{"formula": "Fe3Ni", "sg": "Fm-3m", "xc": "r²SCAN", "remark": "doubtful: the cell and its end members may not have kept one structure", "energy of mixing from Fe and Ni in the Im-3m structure [meV/atom]": -62.23}
{"formula": "cubic FeNi₃", "sg": "Fm3̄m", "xc": "WC", "remark": "doubtful: the cell and its end members may not have kept one structure", "energy of mixing from Fe and Ni in the Im-3m structure [meV/atom]": -58.12}